Simulation summary

| formula | system | method | remark | isotropic hyperfine coupling constant of ¹⁷⁷Hf [MHz] | ¹⁷⁷Hf anisotropic hyperfine parameter b (A∥ = a + 2b) [MHz] |
|---|---|---|---|---|---|
| ferroelectric orthorhombic hafnium oxide | hafnium-site aluminum adjacent to oxygen-site fluorine, charge -1, spin 1/2, on the O site with 3 Hf at a mean 2.10 Å, about C1 symmetry, nucleus: Hf with 7 O at 2.04 to 2.27 Å, 5.94 Å from the atom with the most spin | HSE06 | hardly checked against measurements for such a metal; this charge is never the stable one; the electron may be partly the host's own; the orbital term is left out, and may be large; the isotropic part lacks core polarization | 13.8 | 0.38 |